compound & symmetry & case & method & remark & result \\
\hline
rutile GeO2 & P42/mnm & Cu migration by the interstitial mechanism, path: the lowest for long-range travel along one line, charge +1 & HSE06 & a rival form or path lies close; not checked against measurements & migration volume (positive if pressure raises the barrier) 1.2 Å3; strain derivative of the migration barrier for biaxial strain in the (001) plane (tensile positive) -40 meV/%; minimum strain derivative of the migration barrier over orientations, uniaxial stress along [100] (tensile strain positive) -47 meV/%; max. dE_m/dε over orientations (uniaxial stress ∥ [100], tensile ε > 0) 25 meV/% \\
bilayer of GaSe-type Ga2SeTe (Se-Ga-Ga-Te from the bottom) on ZrSe2 sliding from AbC AbbA to AbC BccB stacking & - & sites lettered from the bottom, anions in capitals, strained to a common lattice & optB86b-vdW & not checked against measurements; rough, as the gap is nearly or fully closed; sensitive to the choice of valence shells & interlayer binding energy (in AbC AbbA stacking) 20.79 meV/Å²; activation energy for interlayer sliding from AbC AbbA stacking 30.16 meV per unit cell; sliding barrier per area out of AbC AbbA stacking 2.352 meV/Å²; sliding energy barrier per cell from AbC BccB stacking 6.23 meV per unit cell; peak interlayer shear stress (out of AbC AbbA stacking) 455 MPa \\